zinc beryllium oxide Zn3BeO4 (I-42m), Na interstitial (Na_i) by the study of a defect (r2SCAN, against HSE06's band edges) → ΔE_f of the defect at midgap under optimal growth conditions for its formation 2.12 eV, sodium interstitial defect formation energy relative to the pure element, with the Fermi level at midgap 1.45 eV